Calculated properties

r2SCAN+rVV10 predicts that Fm-3m Pt(100) on Fdd2 Y3Ge5(001) has a W_sep of 5.00 J/m², a shortest nearest-neighbour distance across the interface of 2.43 Å and a contact potential difference Φ(Pt) − Φ(Y3Ge5) of 1.36 eV.
r2SCAN+rVV10 gives C2/m NbTe2(20-1) on P-6m2 WC(11-20) a W_sep of 1.41 J/m², a shortest nearest-neighbour distance across the interface of 2.57 Å and a contact potential difference Φ(NbTe2) − Φ(WC) of 0.174 eV.
r2SCAN+rVV10 gives a film of hexagonal Ti(0001) on trigonal PtTe2(0001) a W_sep of 2.28 J/m², a shortest nearest-neighbour distance across the interface of 2.65 Å and a contact potential difference Φ(Ti) − Φ(PtTe2) of 0.146 eV.
r²SCAN predicts that Sc2MgGa2 (space group P4/mbm) has a K0 of 76 GPa.
r2SCAN+rVV10 predicts that a film of cubic AlAs(110) on tetragonal BaTiO3(110) has a W_sep of 1.66 J/m², a shortest nearest-neighbour distance across the interface of 1.81 Å and a potential step due to the interface dipole of 2.09 eV.
r2SCAN+rVV10 with HSE06 band edges gives a tetragonal BaCu2O2(100)/hexagonal WSe2(0001) heterostructure a valence band step from WSe2 to BaCu2O2 of 0.275 eV and a conduction band step from WSe2 to BaCu2O2 of 1.44 eV.
r2SCAN+rVV10 gives a film of cubic YPt3(111) on cubic ScPt3(111) a W_sep of 4.29 J/m², a shortest nearest-neighbour distance across the interface of 2.80 Å and a contact potential difference Φ(YPt3) − Φ(ScPt3) of -0.644 eV.
r2SCAN+rVV10 predicts that a film of hexagonal Ti(0001) on tetragonal CdZnTe2(100) [zincblende (110)] has a shortest nearest-neighbour distance across the interface of 2.61 Å and a potential step due to the interface dipole of -0.0725 eV.
r2SCAN+rVV10 gives a film of trigonal ZrS2(0001) on tetragonal OsAl2(101), coincidence cell 3 a W_sep of 0.958 J/m², a shortest nearest-neighbour distance across the interface of 2.23 Å and a potential step due to the interface dipole of 1.17 eV.
r2SCAN+rVV10 with HSE06 band edges gives a tetragonal Zr3GeO8(001)/orthorhombic Si2N2O(110) heterostructure a valence band step from Si2N2O to Zr3GeO8 of -1.35 eV and a conduction band step from Si2N2O to Zr3GeO8 of -2.28 eV.
r²SCAN gives FeCo2Sn3 (space group Pmma) a calculated VBM–CBM gap of 0.0 eV.
r2SCAN+rVV10 gives P42/n Hf3Ge(110) on C2/c PrNbO4(010) a shortest nearest-neighbour distance across the interface of 2.01 Å and a potential step due to the interface dipole of 0.252 eV.
r2SCAN+rVV10 with HSE06 band edges gives the cubic TiN(100)/orthorhombic Te2SO7(010) interface (remark: this method failed a lab check: a barrier's change between two metals on one substrate) an n-SBH of 2.40 eV and a p-SBH of 2.43 eV.
r2SCAN+rVV10 with HSE06 band edges gives Tl(0001) on top of K-terminated KMgF3(001) an n-SBH of 4.43 eV.
r2SCAN+rVV10 with HSE06 band edges predicts that a TiO2(112) [I41/amd]/cubic SiGe(110) heterostructure, coincidence cell 2 has a valence band step from SiGe to TiO2 of -3.48 eV and a conduction band step from SiGe to TiO2 of -0.892 eV.
r2SCAN+rVV10 predicts that a film of cubic Cu(110) on cubic RbCaF3(110) has a shortest nearest-neighbour distance across the interface of 1.97 Å and a potential step due to the interface dipole of 0.736 eV.
r2SCAN+rVV10 gives a film of orthorhombic GeAsSe(001) on monoclinic LuNbO4(010) a W_sep of 0.411 J/m², a shortest nearest-neighbour distance across the interface of 3.01 Å and a potential step due to the interface dipole of -0.330 eV.
HSE06 + SOC predicts that GaAs/GaAs0.8125Sb0.1875 on GaAs(001) has a conduction band step from GaAs to GaAs0.8125Sb0.1875 of -0.00979 eV, a valence band step from GaAs0.8125Sb0.1875 to GaAs of -0.305 eV, a calculated band gap Eg of GaAs of 1.30 eV and a calculated band gap Eg of GaAs0.8125Sb0.1875 of 0.989 eV.
r²SCAN predicts that the W5Si3–Si(111) interface has an areal energy density of the interface of 1.38 J/m².
HSE predicts that GaAl2N3 (space group Cm) has an electron Fermi-surface complexity factor calculated with the HSE06 hybrid functional of 1, a me* (HSE06, lightest direction) of 0.28 m_e, a HSE06 electron effective mass along the heaviest direction of 0.29 m_e, a min[E_CB2(k) − E_CB1(k)] for k near the CBM (HSE06) of 1.65 eV, an assured electron Fermi-surface complexity factor Nv*K* at the HSE06 level of 1 and an assured conduction-band density of states effective mass at the HSE06 level of 0.28 m_e.
r2SCAN+rVV10 gives a film of tetragonal RbN3(100) on cubic ZrO2(111) a W_sep of 0.558 J/m², a shortest nearest-neighbour distance across the interface of 2.25 Å and a potential step due to the interface dipole of -1.12 eV.
r2SCAN+rVV10 gives a film of hexagonal BaAgSb(0001) on trigonal HfSe2(0001) a W_sep of 0.654 J/m², a shortest nearest-neighbour distance across the interface of 3.18 Å and a potential step due to the interface dipole of -3.26 eV.
r2SCAN+rVV10 gives a film of cubic Al(111) on cubic Lu2O3(110), coincidence cell 4 a shortest nearest-neighbour distance across the interface of 1.82 Å and a potential step due to the interface dipole of 2.16 eV.
r2SCAN+rVV10 gives Ag(001) on top of Sr-terminated SrSnO3(010) (remark: this method failed a lab check: a work of adhesion's change between two substrates) a W_sep of 0.720 J/m², a W_adh (upper limit 2 × metal surface energy) of 0.724 J/m² and a Young's contact angle of 116 degrees.
r2SCAN+rVV10 predicts that a film of cubic ThP(100) on orthorhombic NiSi(001), coincidence cell 3 has a W_sep of 2.06 J/m², a shortest nearest-neighbour distance across the interface of 2.23 Å and a contact potential difference Φ(ThP) − Φ(NiSi) of -1.71 eV.
r2SCAN+rVV10 with HSE06 band edges gives a trigonal BaMg2P2(10-11)/tetragonal CuGaSe2(103) heterostructure a valence band step from CuGaSe2 to BaMg2P2 of 0.0806 eV and a conduction band step from CuGaSe2 to BaMg2P2 of 0.473 eV.
r2SCAN+rVV10 with HSE06 band edges predicts that a hexagonal MoS2(0001)/cubic PbTe(100) heterostructure has a valence band step from PbTe to MoS2 of -0.823 eV and a conduction band step from PbTe to MoS2 of 0.238 eV.
r2SCAN+rVV10 predicts that a film of rhombohedral KLaTe2(10-14) on tetragonal Cu2ZnGeSe4(101) has a W_sep of 0.593 J/m², a shortest nearest-neighbour distance across the interface of 2.76 Å and a potential step due to the interface dipole of -1.30 eV.
r2SCAN+rVV10 with HSE06 band edges predicts that the cubic Ir(110)/cubic RuTe2(110) interface (remark: this method failed a lab check: a barrier's change between two metals on one substrate) has an n-SBH of -0.181 eV and a p-SBH of 0.882 eV.
r2SCAN+rVV10 predicts that a film of tetragonal AgGaTe2(110) on monoclinic AlNbO4(20-1), coincidence cell 3 has a W_sep of 0.304 J/m², a shortest nearest-neighbour distance across the interface of 1.95 Å and a potential step due to the interface dipole of 0.127 eV.
r2SCAN+rVV10 gives Pt3Sn(111) on SnO2(100) (rutile structure) (remark: this method failed a lab check: a work of adhesion's change between two substrates) a W_sep of 1.23 J/m², a W_adh (upper limit 2 × metal surface energy) of 1.23 J/m² and a Young's contact angle of 106 degrees.
r2SCAN+rVV10 predicts that a film of cubic Si(100) on orthorhombic PtGeSe(010) has a W_sep of 1.83 J/m², a shortest nearest-neighbour distance across the interface of 2.32 Å and a potential step due to the interface dipole of -0.315 eV.